Calculated properties

amorphous SiO2 surface with an OH density of 4.1 nm⁻², tris(dimethylamino)silane adsorbed, 1.45 nm² surface unit cell / transition-state theory on HSE06-D3(BJ)//r²SCAN+rVV10 (remark: not checked against measurements; one patch of a glass that a learned potential made; the slab has a lower form) / Arrhenius parameter Ea of molecular desorption at 250 °C 1.23 eV / log10 k_des (k_des in s⁻¹) for desorption of the intact molecule at 150 °C 5.2 / log10 k_des (k_des in s⁻¹) for desorption of the intact molecule at 250 °C 8.0 / log10 k_des (k_des in s⁻¹) for desorption of the intact molecule at 350 °C 9.9 / log10 k_des (k_des in s⁻¹) for desorption of the intact molecule at 450 °C 11.2
amorphous HfO2 surface with an OH density of 6.7 nm⁻², bis(ethylcyclopentadienyl)ruthenium adsorbed on a full inhibitor layer of ethanol (bound by EtOH + OH* → C2H5O* + H2O; 5.9 per nm²), less one molecule per cell,, 1.19 nm² surface unit cell / transition-state theory on HSE06-D3(BJ)//r²SCAN+rVV10 (remark: not checked against measurements; one patch of a glass that a learned potential made; with estimated vibrations) / Arrhenius parameter Ea of molecular desorption at 250 °C 0.86 eV / log10 k_des (k_des in s⁻¹) for desorption of the intact molecule at 150 °C 7.9 / log10 k_des (k_des in s⁻¹) for desorption of the intact molecule at 250 °C 9.9 / log10 k_des (k_des in s⁻¹) for desorption of the intact molecule at 350 °C 11.2
bare Ru(0001), bis(diethylamino)silane adsorbed on a full inhibitor layer of (dimethylamino)trimethylsilane (bound by SiMe3(NMe2) → SiC5H14N* + ½ H2; 1.9 per nm²), less one molecule per cell,, 1.57 nm² cell / transition-state theory on optB88-vdW//r²SCAN+rVV10 (remark: not checked against measurements; the inhibitors move aside, over an unknown barrier; with estimated vibrations) / Arrhenius parameter Ea of molecular desorption at 250 °C 3.43 eV / log10 k_des (k_des in s⁻¹) for desorption of the intact molecule at 150 °C -20.3 / log10 k_des (k_des in s⁻¹) for desorption of the intact molecule at 250 °C -12.5 / log10 k_des (k_des in s⁻¹) for desorption of the intact molecule at 350 °C -7.2
bare C54-TiSi2(001), tetrakis(dimethylamido)hafnium adsorbed on a full inhibitor layer of butanethiol (bound by BuSH → C4H9S* + H*; 5.1 per nm²), less one molecule per cell,, 1.57 nm² cell / transition-state theory on r²SCAN+rVV10 (remark: not checked against measurements; the slab has a lower form; with estimated vibrations) / Arrhenius parameter Ea of molecular desorption at 250 °C 0.69 eV / base-10 logarithm of the Arrhenius A factor for non-dissociative desorption in s⁻¹ at 250 °C 19.1 / log10 k_des (k_des in s⁻¹) for desorption of the intact molecule at 150 °C 10.9 / log10 k_des (k_des in s⁻¹) for desorption of the intact molecule at 250 °C 12.5